Simulation summary

Pt5Ag4B (space group P31m); DFT (r2SCAN); volume 15.2 Å³/atom
LiMg2InO4 (space group I4/mmm); G₀W₀@r2SCAN; calculated excess of the least direct gap over the band gap by G0W0, before the exciton 0.78 eV
uzonite (tetraarsenic pentasulfide), Ge-on-As substitution; the study of a defect (r2SCAN+rVV10, against HSE06's band edges); defect's formation energy in mid-gap, under the growth that favours it 1.14 eV
CeThO4(21-30) slab (space group P6_3mc); r2SCAN+rVV10; surface energy 1.26 J/m2
Ba3CrN3(11-22) slab (space group P6_3/m), nonmagnetic calculation; DFT (r2SCAN); surface energy 0.63 J/m2
Sr2SnGe3(PO4)6 (space group P-1); r2SCANh; magnetic moment 0.00 μB/atom
Ni5Pt6 (space group R-3m); DFT (r2SCAN) (remark: the magnetic order is undecided); magnetic moment 0.00 μB/atom
MnTi2O6 (space group Pnnm); DFT (r2SCAN); magnetic moment 0.00 μB/atom